Calculated properties

Q: What does DFT-r2SCAN give for Al1 In1 O3 [R32]?
A: The ΔH_f is -2.5 eV per atom.

Q: What does DFT-PBEsol give for Au1 Co1 Cu1 [P3m1] (at 2.5 GPa)?
A: The volume per atom is 13 Å^3/atom.